Computed values

Compound & System & Method & Remark & Result \\
\hline
AlMe2Cl adsorbed on fluorinated bixbyite In2O3(111), with 10.1 F per nm² & associative (non-dissociative) adsorption at 0.56 nm⁻² & r2SCAN+rVV10 & not checked against measurements; one of several forms of this termination; a bond of the surface opens & adsorption energy (against half a free [AlMe2Cl]2 molecule) -1.79 eV \\
H-covered InP(001)-2×2 & reaction InCH3(g) → InCH3* (adsorption of a growth species), one H on each dimer, 1.39 nm² cell & HSE06-D3(BJ)//r2SCAN+rVV10 & not checked against measurements & adsorption energy (negative if bound) -0.95 eV \\
AlCl3 on fluorinated rutile SnO2(110) (4.7 terminal F and 4.7 bridging F per nm²) & associative (non-dissociative) adsorption at 0.78 nm⁻² & r2SCAN+rVV10 & not checked against measurements; the gap nearly closes, so it's sensitive to the cell and method; depends on the slab's thickness; at best metastable, as a reacted form is lower in r2SCAN+rVV10 & adsorption energy (against half a free Al2Cl6 molecule) -0.60 eV \\
TMA on Si(110) terminated by one H per top-layer Si atom & associative (non-dissociative) adsorption at 0.80 nm⁻² & ωB97M-V//r2SCAN+rVV10 & not checked against measurements & adsorption energy (against half a free Al2Me6 molecule) -0.02 eV \\
one Xe atom on free-standing graphene with a six-atom hole (one ring) whose 6 rim atoms each carry one H & - & HSE06-D3(BJ) on r2SCAN+rVV10 geometries & r2SCAN+rVV10 missed its lab check on the few such cases measured & adsorption energy (in its physisorption well, negative if bound) -0.235 eV \\
atomic H on the Ir(111) surface & 1.7 H atoms/nm², most stable site & RPBE on rescaled rev-vdW-DF2 geometries & the same calculation in rev-vdW-DF2 missed its lab check on pure metals & adsorption energy (H taken from gaseous ½ H2, negative if exothermic) -0.36 eV \\
AlCl3 adsorbed on Cu(100), with half a layer of Cl in fourfold hollows (c(2×2)) & associative (non-dissociative) adsorption at 0.99 nm⁻² & vdW-DF2 & not checked against measurements; may include a relaxation of the slab itself & adsorption energy (against half a free Al2Cl6 molecule) -0.08 eV \\
N(ads) on the (Al,Sc)-terminated (111) face of Al$_{3}$Sc & nitrogen coverage of 1.1 nm⁻², most stable position & rev-vdW-DF2 & this method missed its lab check on pure metals & adsorption energy (N taken from gaseous NH3 minus 3/2 H2, negative if exothermic) -0.44 eV \\
nitrogen atom adsorbed on the (111) surface of molybdenum & nitrogen coverage of 1.9 nm⁻², most stable position & rev-vdW-DF2 & this method missed its lab check on pure metals & adsorption energy (N taken from gaseous NH3 minus 3/2 H2, negative if exothermic) -0.73 eV \\
AlMe3 adsorbed on GaAs(100)-(2×2), ending in As dimers with one H each & associative (non-dissociative) adsorption at 0.78 nm⁻² & r2SCAN+rVV10 & not checked against measurements & adsorption energy (against half a free Al2Me6 molecule) -0.34 eV \\
AlMe2Cl adsorbed on 4H-SiC(0001), with one H on each top Si atom & associative (non-dissociative) adsorption at 1.02 nm⁻² & ωB97M-V//r2SCAN+rVV10 & not checked against measurements & adsorption energy (against half a free [AlMe2Cl]2 molecule) 0.23 eV \\
clean GaN(0001)-(2×2) with Ga adatoms & reaction AlCH3(g) → AlCH3* (adsorption of a growth species), periodic surface cell, 1.05 nm² & RPBE//r2SCAN+rVV10 & not checked against measurements & adsorption energy (negative if bound) -2.34 eV \\
clean AlN(0001)-2×2 with Al adatoms & reaction GaCl(g) → GaCl* (adsorption of a growth species), 1.00 nm² cell & ωB97M-V//r2SCAN+rVV10 & not checked against measurements; includes a rearrangement of the surface & adsorption energy (negative if bound) -2.23 eV \\
chlorine atom adsorbed on the (100) surface of palladium & chlorine coverage of 1.6 nm⁻², most stable position & rev-vdW-DF2 & this method missed its lab check on pure metals & adsorption energy (Cl taken from gaseous HCl minus ½ H2, negative if exothermic) -1.30 eV \\
AlCl3 adsorbed on hydroxylated m-HfO2(001), 7.6 bridging OH nm⁻² & associative (non-dissociative) adsorption at 0.95 nm⁻² & ωB97M-V//r2SCAN+rVV10 & not checked against measurements; at best metastable, as a reacted form is lower in r2SCAN+rVV10 & adsorption energy (against half a free Al2Cl6 molecule) -2.19 eV \\
atomic N on the Si-terminated IrSi(011) surface & axes b < a < c, 1.3 N atoms/nm², most stable site & BEEF-vdW on rescaled rev-vdW-DF2 geometries & the same calculation in rev-vdW-DF2 missed its lab check on pure metals & adsorption energy (N taken from gaseous NH3 minus 3/2 H2, negative if exothermic) 1.64 eV \\